Simulation summary

With PBEsol on HSE06 bands+SOC, we obtain for Al2PAs in P-4m2 (remark: doubtful) an in-plane (basal) electron mobility at 300 K of 530.1 cm²/(V s), a mean mobility of electrons parallel to the strained plane at T = 300 K of 530.1 cm²/(V s), an orientation-averaged mobility of holes at 300 K of 149.0 cm²/(V s), a c-axis hole mobility at 300 K of 134.0 cm²/(V s) and a μ_h (300 K, perpendicular to the strained plane) of 134.0 cm²/(V s).

With PBEsol on HSE06 bands+SOC, we obtain for GeC (germanium carbide) in No. 166 an in-plane (basal) electron mobility at 300 K of 390.5 cm²/(V s) and a mean electron mobility transverse to the applied stress at 300 K of 390.5 cm²/(V s).